{"formula": "cubic Pb2CrWO6", "sg": "Fm-3m", "xc": "CHGNet 0.3.0 (machine-learned potential)", "C11 [GPa]": 122.4, "C12 [GPa]": 141.5, "C44 [GPa]": 42.25}
{"formula": "cubic Pb3ZnSe4", "sg": "P-43m", "xc": "GFN1-xTB (tight binding)", "C11 [GPa]": 52.77, "C12 [GPa]": 40.35, "C44 [GPa]": -20.08}
{"formula": "ZnTi4In5", "sg": "P4/mmm", "xc": "MACE-MPA-0 (machine-learned potential)", "C11 [GPa]": 141.9, "C12 [GPa]": 47.51, "C13 [GPa]": 64.91, "C33 [GPa]": 111.7, "C44 [GPa]": -197.7}
{"formula": "cubic nickel", "sg": "Pm-3n", "xc": "PET-OMat-S (machine-learned potential)", "remark": "doubtful: the cell is unstable against strain in DFT", "C11 [GPa]": 377.2, "C12 [GPa]": 104.6, "C44 [GPa]": -24.73}
{"formula": "trigonal Ca3SrNb2O9", "sg": "P-3m1", "xc": "CHGNet 0.3.0 (machine-learned potential)", "C11 [GPa]": 80.70, "C12 [GPa]": 135.3, "C13 [GPa]": 58.23, "C33 [GPa]": 153.8, "C44 [GPa]": 43.87}
{"formula": "InBN2", "sg": "P3m1", "xc": "PET-MAD-S 1.6 (machine-learned potential)", "remark": "doubtful: the cell is unstable against strain in DFT", "C11 [GPa]": 1.40, "C12 [GPa]": 377.6, "C13 [GPa]": 116.1, "C33 [GPa]": 570.5, "C44 [GPa]": 42.75}
{"formula": "CSe2", "sg": "P42/mnm", "case": "at 4 GPa", "xc": "r2SCAN+D3(BJ)", "C11 [GPa]": 28.90, "C12 [GPa]": 29.24, "C13 [GPa]": 21.48, "C33 [GPa]": 38.19, "C44 [GPa]": 11.07}
{"formula": "tetragonal TaNi2Si2", "sg": "I4/mmm", "xc": "SevenNet-l3i5 (machine-learned potential)", "C11 [GPa]": 206.9, "C12 [GPa]": 252.6, "C13 [GPa]": 202.0, "C33 [GPa]": 357.0, "C44 [GPa]": 58.94}